Simulation summary

Crystal, Symmetry, Functional, Bulk modulus B [GPa]
BeGeP2, I-42d, r²SCAN+rVV10, 93